Calculated properties

- gaseous [AgI]2: PBE0-D3(BJ) dipole moment 0.03 D, HOMO energy -7.08 eV, calculated HOMO-LUMO gap 4.85 eV, zero-point energy 4.0 kJ/mol, standard entropy at 298 K 385 J/(mol K), harmonic wavenumber of the strongest infrared band 167 cm-1
- an isolated pair of neutral Ga and Au atoms, lowest electronic state found, positive if the Au end is positive: scalar-relativistic r²SCAN dipole moment (1.4 Å apart) -0.41 D, dipole moment (1.5 Å apart) -0.25 D, dipole moment (1.6 Å apart) -0.18 D, dipole moment (1.8 Å apart) -0.25 D, dipole moment (2 Å apart) -0.57 D, dipole moment (2.2 Å apart) -1.10 D
- gaseous SnCl3(NEt2): PBE0-D3(BJ) dipole moment 3.51 D, HOMO energy -7.08 eV, calculated HOMO-LUMO gap 4.87 eV, zero-point energy 374.1 kJ/mol, standard entropy at 298 K 495 J/(mol K), harmonic wavenumber of the strongest infrared band 382 cm-1
- gaseous triplet CuH2(hfac), hfac: hexafluoroacetylacetonate: ωB97X-D3(BJ) (remark: a species has a lower, rearranged form; a species is a high-lying triplet, not what would really form) dipole moment 0.74 D